Calculated properties

Formula	Symmetry	Case	Functional	Result	measured
bismuth tin telluride Bi2SnTe4	R-3m	-	r2SCAN+rVV10	net magnetic moment 0.00 μB per atom	-
SrCo2Al9	P6/mmm	-	PBEsol	phonon-limited resistivity at 300 K along the best direction 8.81 μΩ cm; ratio of the highest to the lowest resistivity by direction 1.95; phonon-limited resistivity at 77 K by Ziman's formula 1.56 μΩ cm; rise of the phonon-limited resistivity with temperature at 300 K 0.391 % per K; Drude lifetime of the electrons at 300 K 34.5 fs; plasma energy in PBEsol 3.30 eV	-
Ga3GeTe2	R3m	-	r2SCAN+rVV10	volume 27.6 Å³ per atom	-
yttrium(III) nitride	F-43m	-	HSE06	net magnetic moment 0.00 μB per atom	-
actinium sesquioxide	C2/m	temperature: 300	r2SCAN	lattice thermal conductivity along c at 300 K by the Boltzmann equation in r2SCAN 1.49 W/(m K)	-
NbTe3I	P-1	-	r2SCAN+rVV10	bulk modulus 16 GPa	-
intermetallic IrZn2	I4/mmm	-	r2SCAN+rVV10	density 13.32 g/cm³; energy above competing phases 61 meV/atom; cohesive energy 3.88 eV/atom; states at Fermi level 0.23 per eV per atom	-
δ-gallium sesquioxide	-	temperature: 300	r2SCAN	lattice thermal conductivity along c at 300 K by the Boltzmann equation in r2SCAN 9.11 W/(m K); rise in the lattice thermal conductivity in r2SCAN at 300 K with one isotope of each element 0.9 %	Ga2O3 (β, C2/m): thermal conductivity = 0.2 W/(cm K)
magnesium copper silver antimonide Mg4CuAg3Sb4	I-4m2	-	r2SCANh	calculated band gap 0.43 eV	-
Mg4W2O9	C2/c	-	r2SCAN+U	bulk modulus 158 GPa	-
scandium rhenium boride ScReB4	Pbam	-	r2SCAN	bulk modulus 251 GPa	-
Ge2O3Se	C2	-	r2SCAN with independent particles and HSE06's gap, at long wavelengths	long-wave birefringence by independent particles 0.293; long-wave refractive index by independent particles 1.91	-
mercury platinum oxide HgPtO2	C2/m	-	r2SCAN+rVV10	density 12.17 g/cm³; energy above competing phases 155 meV/atom; cohesive energy 3.55 eV/atom	-
barium silver phosphide Ba8AgP5	P2221	-	r2SCAN	calculated least direct gap 0.93 eV	-
ordered Tl2SiTe2.5Se0.5	C2	-	perturbation theory (r2SCAN)	electronic permittivity, as AMSET was given it 9.1	-
potassium barium antimonide KBaSb	F-43m	-	r2SCAN	net magnetic moment 0.00 μB per atom	-
KAuO2	Pmmm	-	r2SCAN	net magnetic moment 0.00 μB per atom	-
NdCoC2	Amm2	-	r2SCAN	phonon-limited resistivity at 300 K along the best direction in r2SCAN 59.70 μΩ cm; ratio of the highest to the lowest resistivity by direction in r2SCAN 1.19; phonon-limited resistivity at 77 K by Ziman's formula in r2SCAN 6.21 μΩ cm; rise of the phonon-limited resistivity with temperature at 300 K 0.435 % per K; Drude lifetime of the electrons at 300 K in r2SCAN 18.0 fs; plasma energy in r2SCAN 2.06 eV	-
lanthanum cobalt niobium oxide La3Co2NbO9	P21/c	-	r2SCAN+U	shear modulus 62 GPa; Young's modulus 163 GPa	-
intermetallic Ir2Be3	I4/mmm	-	PBEsol	density 13.40 g/cm³; energy above competing phases 12 meV/atom; states at Fermi level 0.33 per eV per atom	-
intermetallic TiW2Tc	Pmma	spin-orbit: if heavy	the Boltzmann equation for a metal (r2SCAN, scaled by Ziman's formula, with PBEsol's spin-orbit correction)	phonon-limited resistivity at 77 K by Ziman's formula 0.87 μΩ cm	-
Ga2Al5P5S3	Pmc21	-	r2SCANh	calculated band gap 3.04 eV	-
intermetallic HfOs2Ir2Ga3	R3m	-	PBEsol	density 16.54 g/cm³; energy above competing phases 111 meV/atom; states at Fermi level 0.22 per eV per atom	-
SiS2F12	R-3	(01-18) surface	r2SCAN+rVV10	surface energy 0.23 J/m²	-